Calculations on W5Mo7 [P2/m] (+1% biaxial strain in the (001) plane) with EAM (force field) yield a strain energy of 4.852 meV atom⁻¹ and an average of the two in-plane principal stresses (tension taken as positive) of 4.870 GPa. With PET-OMat-S (machine-learned potential), we obtain for MgMnZn [P4/nmm] (remark: doubtful: it relaxed to a cell whose proportions differ from the given one's by over 8%; without LO-TO splitting) an ω_max(Γ) of 228 cm^-1.